{"formula": "InGaZnO4 in a low-density amorphous state at 5.53 g/cm³", "case": "O atom (bonded to 1 Ga and 3 Zn; 3.00 Å from the defect) at an O vacancy (charge 0; the missing O was bonded to 1 In, 1 Ga and 1 Zn; nearest metals Ga at 1.5 Å, Zn at 1.7 Å, In at 2.1 Å, Ga at 2.8 Å and Ga at 3.3 Å)", "xc": "r2SCAN meta-GGA", "remark": "not checked against measurements; a learned potential made the glass; with the core hole its sign may differ", "initial-state chemical shift of the O 1s binding energy from its mean in the defect-free film [eV]": 0.30, "initial-state O 1s core-level binding energy shift relative to the same atom in the defect-free structure [eV]": 0.04}